| Crystal | Symmetry | System | Method | Remark | Result |
|---|---|---|---|---|---|
| Fe4Pt3Ni7 | P4/mmm | - | PBEsol | - | cell length a 2.589 Å; c 24.63 Å |
| Mg2Hg2PbGe3As8 | C2, monoclinic | - | r2SCAN | - | volume per atom 26.1 Å³ per atom |
| ordered Ba0.5Ca0.5Te2 | P4/nbm, tetragonal | (100) surface plane, film thickness 10.3 Å | HSE06 | - | surface energy γ 0.37 J m⁻² |
| IrCo4Ni2 intermetallic | R3m, rhombohedral | - | MACE-MPA-0 (machine-learned potential) | - | E_form 0.07 eV per atom |
| Mg2CrAl3S8 (magnesium chromium aluminum sulfide) | R-3m, rhombohedral | neutral Mg-on-Al antisite defect, supercell of 28 atoms | TPSS | - | total spin magnetic moment of the cell 5 Bohr magnetons; largest local spin magnetic moment μ_spin 2.715 Bohr magnetons |
| GeBiTe3 | P-31m, trigonal | Pb substituting for Bi, site fraction 1/6 | r²SCAN+D3(BJ) | doubtful | substitution energy -0.03 eV |
| HgGaSbTe | R3m, rhombohedral | (11-20) surface plane, film thickness 4.4 Å | LDA | - | VBM depth below vacuum 5.28 eV |
| ordered Ta0.25Nb0.75S2 | R3m, rhombohedral | - | optPBE-vdW | - | volume per atom 20.3 Å³ per atom |